DFT results

[r2SCAN+rVV10] am-SiO2 with a surface OH concentration of 4.1 per nm², C atom (in a molecule with no bond to the surface; bonded to 3 H and C) of intact adsorbed BuPO3H2, coverage 0.69 per nm² (remark: one small patch, and a learned potential made the glass; the surface is metastable, as it has a lower form): r(C-H) = 1.09 Å, internuclear distance of the carbon-carbon bond = 1.52 Å, height above the topmost non-hydrogen atom of the adsorbate-free surface = 0.3 Å